[r2SCAN+rVV10] clean copper (111) surface, reaction Ru(tmm)(CO)3 → Ru(tmm)(CO)2* + CO* (Ru(tmm)(CO)3 = tricarbonyl(trimethylenemethane)ruthenium) at a full inhibitor layer of hexanethiol (bound by HexSH → C6H13S* + ½ H2; 6.1 per nm²), less one molecule per cell,, 1.48 nm² cell (remark: not checked against measurements; an unconfirmed saddle; the inhibitors move aside, over an unknown barrier): transition-state energy (relative to the separated reactants) = 1.99 eV, activation barrier (from the adsorbed state) = 2.56 eV, shift of the transition-state energy by the inhibitor (inhibited less uninhibited surface, each at its best site) = 2.75 eV
[a collision-limit estimate on PBE0-D3(BJ)] gas-phase reaction PH2(OtBu) → PH2 + OtBu (remark: not checked against measurements): log10 of an upper bound on the high-pressure rate constant in s⁻¹ (200 °C) = -15.5, log10 of an upper bound on the high-pressure rate constant in s⁻¹ (300 °C) = -9.5, log10 of an upper bound on the high-pressure rate constant in s⁻¹ (400 °C) = -5.3
[PBEsol ΔSCF on r2SCAN+rVV10 geometries] amorphous InGaZnO₄ bearing 6.9 OH groups per square nanometer, surface Ga atom (bonded to 5 O; 4.4 Å below the adsorbate-free surface's top heavy atom) beside intact adsorbed BCl3, coverage 0.86 per nm² (remark: its lab check passed, but had no case like this; one small patch, and a learned potential made the glass; the surface is metastable, as it has a lower form; a bond of the surface opens): core-level Ga 2p3/2 binding-energy shift (relative to the substrate's own line) = 0.21 eV
[r2SCAN ΔSCF on r2SCAN+rVV10 geometries] bare α-Al₂O₃ (0001) substrate, surface Al atom (bonded to 3 O, and to Cl of the adsorbate; 0.3 Å above the adsorbate-free surface's top heavy atom) beside intact adsorbed MoOCl4, coverage 0.73 per nm² (remark: its lab check passed, but had no case like this; partly dissociated, with a bond stretched by over 18%; a bond of the surface opens): core-level Al 2p3/2 binding-energy shift (relative to the substrate's own line) = 0.05 eV, initial-state part of the Al 2p3/2 shift (relative to the substrate's own line) = -0.11 eV, final-state (screening) part of the Al 2p3/2 shift (relative to the substrate's own line) = 0.16 eV
[r2SCAN+rVV10] compacted SiO₂ glass, reaction Si-O + H2O → Si-OH + H-O of one molecule with one Si-O bond, at one 1.64 Å bond picked for a low product, with the attacked Si bonded to 4 O, and the leaving O to 2 Si at an angle of 123° to the bond, in the product (remark: the glass is a bond-switching model): distance from the attacked Si to the leaving O = 4.16 Å, distance from the attacked Si to the molecule's O = 1.62 Å, distance from the molecule's O to the transferred H = 2.23 Å, distance from the leaving O to the transferred H = 0.97 Å
[HSE06 on r2SCAN+rVV10 geometries] a free-standing (001) film of 3 cation layers cut from polar orthorhombic (Pca21) ZrO2, polar axis c, with 1 × (OH⁻ added on the positive face and H⁺ added on the negative face) per 27 Å² cell (remark: not checked against measurements; sensitive to the arrangement of H; the k-mesh can miss a band edge): electron affinity (from the bulk band edge, polarization's positive face) = 2.10 eV, electron affinity (from the bulk band edge, polarization's negative face) = 2.37 eV
[r2SCAN+rVV10] a single Ru adatom on Ru(0001) under 3% of biaxial tension: distance to the nearest Ru atom (at the easiest hop's saddle) = 2.30 Å, height above the clean surface's outermost atom (at the easiest hop's saddle) = 1.63 Å, Bader charge (at the easiest hop's saddle) = -0.05 e, magnitude of its Hirshfeld spin moment (at the easiest hop's saddle) = 1.36 μB
[PBEsol + a Boltzmann size-effect model] LiCu₂Ge in Fm3̄m, averaged over orientations, single crystal with fully diffuse surfaces (remark: not checked against measurements; its bulk resistivity comes from a calculation that missed its lab check): thin-film resistivity at 295 K (5 nm thick) = 15.2 μΩ cm, thin-film resistivity at 295 K (10 nm thick) = 11.1 μΩ cm, thin-film resistivity at 295 K (20 nm thick) = 8.88 μΩ cm, thin-film resistivity at 295 K (50 nm thick) = 7.48 μΩ cm
[ωB97M-V/SMD//B3LYP-D4 with 12 explicit outer waters and a learned potential's vibrations] aqueous conversion of [MoO2(C2O4)(H2O)2] (octahedral, singlet, ligand bound by 2 carboxyl O) to [MoO2(C2HO4)(OH)(H2O)] (octahedral, singlet, ligand bound by 2 carboxyl O, protonated at carboxyl O), balanced by liquid water; ligand, in any protonation state: oxalate (remark: not checked against measurements; unsure by about 10 kJ/mol): standard Gibbs energy change at 25 °C = 15.0 kJ/mol
[rev-vdW-DF2] CH2CNHCH2 adsorbed on Ni(111): net Bader charge on the adsorbate = -0.42 e, work function change on adsorption (one adsorbate per 0.85 nm²) = -1.07 eV, highest harmonic wavenumber of the adsorbate = 3295 cm-1
[r2SCAN with HSE06 band edges] Pb2ZrTiO6 in R3m, Cu on Pb's site, on the 3a site with 9 O neighbours at a mean 2.77 Å (remark: less sure for a partly filled d or f shell; the host's gap is unsure; this method missed its lab check): transition level above valence band (+1/0) = 1.03 eV, transition level below conduction band (+1/0) = 2.85 eV
[DD-r2SCAN] beta-silicon nitride in P6₃/m, P_Si-Hᵢ associate, in its lowest form at each charge (remark: the pair may not be bound; not checked against measurements): transition level above valence band (+2/0) = 2.87 eV, pressure coefficient of the transition level's height above the valence band (+2/0) = 9 meV/GPa, pressure coefficient of the transition level's depth below the conduction band (+2/0) = 5 meV/GPa
[RPBE//rev-vdW-DF2] bond scission of adsorbed BHBr₂ that gives BBr₂* and H* on molybdenum (111) (remark: only an estimate, as no saddle converged; a reactant or product has no intact minimum; further bonds break past the saddle): activation barrier from the adsorbed reactant = 0.71 eV, energy of the transition state relative to the gas-phase reactant = -1.26 eV
[r2SCAN-D4/SMD//B3LYP-D4] TaO(OH)₂-NHTaO(OH)₂ + H₃PO₄ reaction in water (Ta–N cleavage, cluster model of an oxidized Ta nitride surface), 3 further explicit waters, etchant at 1 mol/L, an alternative to the lowest path found, a path on which the metal first binds the new group (remark: this method missed its lab check; the metal has fewer neighbors than in many solids, so may react far more easily than its film; the metal may hold too few waters; ωB97M-V's barriers on metals are below measured ones; forms with a further bridge, which can be much lower, were left out): Gibbs energy barrier at 25 °C (largest rise from the reactants or any minimum reached first) = 66.0 kJ/mol
[r²SCAN] IrAl(110) (CsCl prototype) with randomly placed, subsequently annealed N atoms at an areal density of 7.9 per nm², mean of 2 samples, 101 Å² surface cell: mean Al-N bond length between added atoms and the substrate = 1.86 Å, mean Ir-N bond length between added atoms and the substrate = 2.11 Å
[transition-state theory on RPBE//r2SCAN+rVV10] otherwise Cl-terminated Si(001)-(2×1), reaction PH3(g) → PH2* + H* (dissociative adsorption) at the two atoms of one dimer (bare Si and bare Si), 2.36 nm² cell (remark: r2SCAN+rVV10 missed its lab check on barriers): log10 of the rate of crossing the barrier in s⁻¹ (from the gas at 1 Torr, per free site, 600 °C) = 2.9, log10 of the rate of crossing the barrier in s⁻¹ (from the gas at 1 Torr, per free site, 800 °C) = 2.8, log10 of the rate of crossing the barrier in s⁻¹ (from the gas at 1 Torr, per free site, 1000 °C) = 2.8, log10 of the rate constant of crossing the barrier in s⁻¹ (from the adsorbed state, 400 °C) = 8.3, log10 of the rate constant of crossing the barrier in s⁻¹ (from the adsorbed state, 600 °C) = 9.3, log10 of the rate constant of crossing the barrier in s⁻¹ (from the adsorbed state, 800 °C) = 9.9